According to DFT-r2SCAN, InTi₂Mo in P4/mmm has an ab-plane electron-phonon resistivity at 300 K of 35.37 uOhm cm, a phonon-limited electrical resistivity ρc at 300 K of 41.62 uOhm cm, a total EPC strength λ of 0.531 and an electron MFP at 300 K of 4.833 nm.
At the DFT-r2SCAN level, AuMgCu₂ in P4/mmm shows an ab-plane electron-phonon resistivity at 300 K of 4.242 uOhm cm, a phonon-limited electrical resistivity ρc at 300 K of 4.028 uOhm cm, a total EPC strength λ of 0.245 and an electron MFP at 300 K of 19.91 nm.
According to DFT-r2SCAN, ScMo₅ in P4/mmm has an ab-plane electron-phonon resistivity at 300 K of 11.17 uOhm cm, a phonon-limited electrical resistivity ρc at 300 K of 30.88 uOhm cm, a total EPC strength λ of 0.396 and an electron MFP at 300 K of 7.473 nm.
At the DFT-r2SCAN level, ZrAuIn in P63mc (remark: doubtful) shows an ab-plane electron-phonon resistivity at 300 K of 42.21 uOhm cm, a phonon-limited electrical resistivity ρc at 300 K of 78.16 uOhm cm, a total EPC strength λ of 0.200 and an electron MFP at 300 K of 14.43 nm.
According to DFT-r2SCAN, VMoP₂ in P3̄m1 has an ab-plane electron-phonon resistivity at 300 K of 30.13 uOhm cm, a phonon-limited electrical resistivity ρc at 300 K of 14.27 uOhm cm, a total EPC strength λ of 0.305 and an electron MFP at 300 K of 7.110 nm.
At the DFT-r2SCAN level, VTa2 in P-3m1 shows an ab-plane electron-phonon resistivity at 300 K of 32.55 uOhm cm, a phonon-limited electrical resistivity ρc at 300 K of 26.32 uOhm cm, a total EPC strength λ of 1.134 and an electron MFP at 300 K of 2.083 nm.
According to DFT-r2SCAN, HfNi4Al3 in P4/mmm has an ab-plane electron-phonon resistivity at 300 K of 20.45 uOhm cm, a phonon-limited electrical resistivity ρc at 300 K of 22.27 uOhm cm, a total EPC strength λ of 0.419 and an electron MFP at 300 K of 5.697 nm.
According to DFT-r2SCAN, Ni₃Ga₂Al in P4/mmm has an ab-plane electron-phonon resistivity at 300 K of 8.625 uOhm cm, a phonon-limited electrical resistivity ρc at 300 K of 9.950 uOhm cm, a total EPC strength λ of 0.388 and an electron MFP at 300 K of 11.14 nm.
According to DFT-r2SCAN, Zr₃C in R3̄c has an ab-plane electron-phonon resistivity at 300 K of 116.2 uOhm cm, a phonon-limited electrical resistivity ρc at 300 K of 85.99 uOhm cm, a total EPC strength λ of 0.698 and an electron MFP at 300 K of 2.066 nm.
According to DFT-r2SCAN, Sc₃IrGa₅ in P6̄2m has an ab-plane electron-phonon resistivity at 300 K of 27.52 uOhm cm, a phonon-limited electrical resistivity ρc at 300 K of 25.38 uOhm cm, a total EPC strength λ of 0.239 and an electron MFP at 300 K of 9.645 nm.
According to DFT-r2SCAN, NbTi₅C₃N₃ in P4mm has an ab-plane electron-phonon resistivity at 300 K of 23.71 uOhm cm, a phonon-limited electrical resistivity ρc at 300 K of 29.52 uOhm cm, a total EPC strength λ of 0.686 and an electron MFP at 300 K of 4.299 nm.
At the DFT-r2SCAN level, W₄Nb₃ in R3̄m (on the lattice of Ta4Nb3) shows an ab-plane electron-phonon resistivity at 300 K of 7.423 uOhm cm, a phonon-limited electrical resistivity ρc at 300 K of 8.078 uOhm cm, a total EPC strength λ of 0.245 and an electron MFP at 300 K of 14.74 nm.
According to DFT-PBEsol, NbNiCuAl in P6₃mc (on the lattice of ZrNiCuAl) has an ab-plane electron-phonon resistivity at 300 K of 99.27 uOhm cm, a phonon-limited electrical resistivity ρc at 300 K of 128.2 uOhm cm, a total EPC strength λ of 0.543 and an electron MFP at 300 K of 2.021 nm.
At the DFT-r2SCAN level, Ru₄Zn₂SnGe in P4/mmm shows an ab-plane electron-phonon resistivity at 300 K of 15.83 uOhm cm, a phonon-limited electrical resistivity ρc at 300 K of 18.14 uOhm cm, a total EPC strength λ of 0.452 and an electron MFP at 300 K of 4.587 nm.
According to DFT-r2SCAN, YAuZnAl2 in I4mm (on the lattice of YCuZnAl2) has an ab-plane electron-phonon resistivity at 300 K of 10.93 uOhm cm, a phonon-limited electrical resistivity ρc at 300 K of 13.83 uOhm cm, a total EPC strength λ of 0.315 and an electron MFP at 300 K of 11.47 nm.
At the DFT-r2SCAN level, TaNi6Ga in P-6m2 shows an ab-plane electron-phonon resistivity at 300 K of 54.72 uOhm cm, a phonon-limited electrical resistivity ρc at 300 K of 19.51 uOhm cm, a total EPC strength λ of 0.202 and an electron MFP at 300 K of 8.085 nm.
At the DFT-r2SCAN level, Ti4AlSnC2 in P-6m2 shows an ab-plane electron-phonon resistivity at 300 K of 12.15 uOhm cm, a phonon-limited electrical resistivity ρc at 300 K of 29.76 uOhm cm, a total EPC strength λ of 0.209 and an electron MFP at 300 K of 11.52 nm.
At the DFT-r2SCAN level, WRu2Ir in P4/mmm shows an ab-plane electron-phonon resistivity at 300 K of 11.50 uOhm cm, a phonon-limited electrical resistivity ρc at 300 K of 12.05 uOhm cm, a total EPC strength λ of 0.460 and an electron MFP at 300 K of 8.128 nm.
According to DFT-r2SCAN, Ti₂W₂CN in I4̄m2 (remark: doubtful) has an ab-plane electron-phonon resistivity at 300 K of 144.9 uOhm cm, a phonon-limited electrical resistivity ρc at 300 K of 276.1 uOhm cm, a total EPC strength λ of 1.416 and an electron MFP at 300 K of 1.043 nm.
Experiment gives Ti2CS (211 MAX phase, P63/mmc) a resistivity of 52 μΩ cm (300 K). Experiment gives Ti2CS (MAX phase, P63/mmc) a resistivity of 52 μΩ cm (300 K, residual resistivity ratio 2.3). According to DFT-PBEsol, Ti₂CS in R3m (remark: doubtful) has an ab-plane electron-phonon resistivity at 300 K of 18.93 uOhm cm, a phonon-limited electrical resistivity ρc at 300 K of 33.03 uOhm cm, a total EPC strength λ of 0.058 and an electron MFP at 300 K of 32.79 nm.
According to DFT-PBEsol, InRh₂Si in P4/mmm (on the lattice of MgRh2Si) has an ab-plane electron-phonon resistivity at 300 K of 15.54 uOhm cm, a phonon-limited electrical resistivity ρc at 300 K of 14.52 uOhm cm, a total EPC strength λ of 0.375 and an electron MFP at 300 K of 9.658 nm.
At the DFT-r2SCAN level, NbWIr₆ in P6̄m2 shows an ab-plane electron-phonon resistivity at 300 K of 16.28 uOhm cm, a phonon-limited electrical resistivity ρc at 300 K of 11.81 uOhm cm, a total EPC strength λ of 0.318 and an electron MFP at 300 K of 11.53 nm.
At the DFT-PBEsol level, ZrZn₃ in P6₃/mmc shows an ab-plane electron-phonon resistivity at 300 K of 31.84 uOhm cm, a phonon-limited electrical resistivity ρc at 300 K of 34.45 uOhm cm, a total EPC strength λ of 0.429 and an electron MFP at 300 K of 5.317 nm.
At the DFT-r2SCAN level, Ti3Si5 in P-62m shows an ab-plane electron-phonon resistivity at 300 K of 73.91 uOhm cm, a phonon-limited electrical resistivity ρc at 300 K of 89.44 uOhm cm, a total EPC strength λ of 0.792 and an electron MFP at 300 K of 3.199 nm.